Calculated properties

Heusler TiCo2Sn (Fm-3m) was studied in LAK (remark: doubtful), where its electronic density of states near the Fermi level (within about 0.2 eV) equals 0.185 states/eV per atom.
VWSi₄ (vanadium tungsten silicide) (C2/m, no. 12) (under uniaxial strain of +2% in the [010] direction) was studied in r²SCAN, where its electronic density of states near the Fermi level (within about 0.2 eV) equals 0.306 states/eV per atom, its energy difference ΔE with respect to the unstrained lattice equals 4.128 meV per atom and its uniaxial stress σ (positive in tension) equals 5.048 GPa.
Within PBE+D3(BJ), TaMoS2Se2 (P3m1) (at 6 GPa) is found to have an electronic density of states near the Fermi level (within about 0.2 eV) of 0.453 states/eV per atom.
the Ni-Au-In compound NiAu₂In₃ (P3m1, no. 156) was studied in PW91, where its electronic density of states near the Fermi level (within about 0.2 eV) equals 0.367 states/eV per atom.
Within GGA-PBEsol, the Tc-Al compound Tc₂Al (I4/mmm, no. 139) is found to have an electronic density of states near the Fermi level (within about 0.2 eV) of 0.537 states/eV per atom, an average Fermi velocity of 4.373 10⁵ m/s, an intraband plasma frequency ω_p (isotropic average) of 4.932 eV, an unscreened plasma energy in the basal plane of 5.208 eV, a c-axis unscreened plasma energy of 4.330 eV and a directionally averaged resistivity–mean free path product of 10.54 10⁻¹⁶ Ω m².
Within optB88-vdW, TiGe (titanium germanide) (Fm-3m, no. 225) is found to have an electronic density of states near the Fermi level (within about 0.2 eV) of 0.291 states/eV per atom and an average Fermi velocity of 3.714 10⁵ m/s.
the Ta-Al compound TaAl (P4/mmm, no. 123) (under uniaxial strain of +1% in the [001] direction) was studied in GGA-PBE (remark: doubtful), where its electronic density of states near the Fermi level (within about 0.2 eV) equals 0.352 states/eV per atom.
Fe4CoPd5 (P4/mmm) was studied in r²SCAN, where its electronic density of states near the Fermi level (within about 0.2 eV) equals 0.635 states/eV per atom, its degree of spin polarisation around E_F equals -59.58 % and its largest on-site spin moment equals 3.210 μ_B.
Nb₂AsP (Imm2, no. 44) ((001) biaxial strain, ε = -1.5%) was studied in GGA-PBEsol, where its electronic density of states near the Fermi level (within about 0.2 eV) equals 0.186 states/eV per atom, its energy difference ΔE with respect to the unstrained lattice equals 8.488 meV per atom and its average in-plane stress (σ_xx + σ_yy)/2 (tensile > 0) equals -5.401 GPa.
AsNbS₄ (P-6m2, no. 187) (using the SbNbS₄ cell parameters) was studied in optB88-vdW, where its electronic density of states near the Fermi level (within about 0.2 eV) equals 0.829 states/eV per atom.
Within MS2, NbReSi (niobium rhenium silicide) (P-62m, no. 189) is found to have an electronic density of states near the Fermi level (within about 0.2 eV) of 0.687 states/eV per atom.
the Sc-Fe-Rh compound ScFeRh (Imma, no. 74) ((001) biaxial strain, ε = +3%) was studied in GGA-PBE, where its electronic density of states near the Fermi level (within about 0.2 eV) equals 0.823 states/eV per atom, its degree of spin polarisation around E_F equals -2.66 %, its largest on-site spin moment equals 2.330 μ_B, its energy difference ΔE with respect to the unstrained lattice equals 14.25 meV per atom and its average in-plane stress (σ_xx + σ_yy)/2 (tensile > 0) equals 4.827 GPa.
C54 TiSi₂ (under uniaxial strain of -1.5% in the [001] direction) was studied in LDA, where its electronic density of states near the Fermi level (within about 0.2 eV) equals 0.363 states/eV per atom.
Within GGA-PBEsol, Sn2HfRuO6 (Fm-3m) (remark: doubtful) is found to have an electronic density of states near the Fermi level (within about 0.2 eV) of 0.322 states/eV per atom and a largest on-site spin moment of 1.335 μ_B.
Within GGA-PBE, the Cd-Pt-Zn compound Cd₂PtZn (P4/mmm, no. 123) ((001) biaxial strain, ε = -3.6%) is found to have an electronic density of states near the Fermi level (within about 0.2 eV) of 0.350 states/eV per atom.
Within GGA-PBEsol, In₂PSb (P3m1, no. 156) (remark: doubtful: the k-mesh, or the interpolation on it, may be too coarse) is found to have an electronic density of states near the Fermi level (within about 0.2 eV) of 0.061 states/eV per atom.
the Li-Ag compound LiAg (P3m1, no. 156) (under uniaxial strain of +1% in the [11-20] direction) was studied in WC, where its electronic density of states near the Fermi level (within about 0.2 eV) equals 0.325 states/eV per atom, its average Fermi velocity equals 9.746 10⁵ m/s and its uniaxial stress σ (positive in tension) equals 0.165 GPa.
Within GGA-PBEsol, ScTaAl2 (Pmn21) (-2% biaxial strain in the (001) plane) is found to have an electronic density of states near the Fermi level (within about 0.2 eV) of 0.668 states/eV per atom, an energy difference ΔE with respect to the unstrained lattice of 8.100 meV per atom and an average in-plane stress (σ_xx + σ_yy)/2 (tensile > 0) of -3.479 GPa.
NiAs-type NiTe (P63/mmc) (-1% biaxial strain in the (0001) plane) was studied in LDA, where its electronic density of states near the Fermi level (within about 0.2 eV) equals 0.595 states/eV per atom, its average Fermi velocity equals 4.865 10⁵ m/s, its energy difference ΔE with respect to the unstrained lattice equals 2.168 meV per atom and its average in-plane stress (σ_xx + σ_yy)/2 (tensile > 0) equals -2.067 GPa.
CoMoSi (cobalt molybdenum silicide) (P-62m, no. 189) (P = 3 GPa) was studied in BLYP, where its electronic density of states near the Fermi level (within about 0.2 eV) equals 1.008 states/eV per atom.
Pt₃Ti₃GeSi₂ (P-6, no. 174) (using the Ti₃Co₃GeSi₂ cell parameters) was studied in GGA-PBE, where its electronic density of states near the Fermi level (within about 0.2 eV) equals 0.567 states/eV per atom.
Within LDA, CuSbSe₂ (Pmn2₁, no. 31) is found to have an electronic density of states near the Fermi level (within about 0.2 eV) of 0.305 states/eV per atom.
Li₂YB₂C (I4/mmm, no. 139) (using the YNi₂B₂C cell parameters) was studied in GGA-PBE, where its electronic density of states near the Fermi level (within about 0.2 eV) equals 0.290 states/eV per atom.
Within rev-vdW-DF2, the Ti-Nb-Al compound TiNbAl₆ (C2/m, no. 12) ((100) biaxial strain, ε = -2%) is found to have an electronic density of states near the Fermi level (within about 0.2 eV) of 0.299 states/eV per atom, an energy difference ΔE with respect to the unstrained lattice of 11.94 meV per atom and an average in-plane stress (σ_xx + σ_yy)/2 (tensile > 0) of -6.399 GPa.
Cr2AlC MAX phase (P63/mmc) was studied in GGA-PBEsol, where its electronic density of states near the Fermi level (within about 0.2 eV) equals 0.805 states/eV per atom.
Within GGA-PBEsol, CoNi₃Si₄ (cobalt nickel silicide) (R3, no. 146) ((0001) biaxial strain, ε = -1%) is found to have an electronic density of states near the Fermi level (within about 0.2 eV) of 0.299 states/eV per atom.
Hf₂CoPd₂Si₄ (hafnium cobalt palladium silicide) (Imm2, no. 44) was studied in GGA-PBE, where its electronic density of states near the Fermi level (within about 0.2 eV) equals 0.517 states/eV per atom.
W₃GeSi₅ (Cm, no. 8) was studied in PBE+SOC, where its electronic density of states near the Fermi level (within about 0.2 eV) equals 0.105 states/eV per atom.
Within GGA-PBE, InBSb₂ (P-4m2, no. 115) (+3% [001] uniaxial strain, lateral dimensions fixed) (remark: doubtful) is found to have an electronic density of states near the Fermi level (within about 0.2 eV) of 0.128 states/eV per atom.
Sb (Pm-3m, no. 221) was studied in GGA-PBEsol, where its electronic density of states near the Fermi level (within about 0.2 eV) equals 0.492 states/eV per atom and its average Fermi velocity equals 15.79 10⁵ m/s.
Within r²SCAN, MoOS (P4/nmm, no. 129) (remark: doubtful: it relaxed to a cell whose proportions differ from the given one's by over 8%) is found to have an electronic density of states near the Fermi level (within about 0.2 eV) of 0.513 states/eV per atom.
Within GGA-PBE, the Co-Fe compound CoFe (P-6m2, no. 187) ((0001) biaxial strain, ε = -0.5%) is found to have an electronic density of states near the Fermi level (within about 0.2 eV) of 1.485 states/eV per atom, an average Fermi velocity of 2.306 10⁵ m/s, a degree of spin polarisation around E_F of -66.00 %, a largest on-site spin moment of 2.432 μ_B, an energy difference ΔE with respect to the unstrained lattice of 0.737 meV per atom and an average in-plane stress (σ_xx + σ_yy)/2 (tensile > 0) of -1.753 GPa. Experimentally, unstrained CoFe (CuZn type, Pm-3m) has an ordered moment of 3 μB (for Fe, ordered state).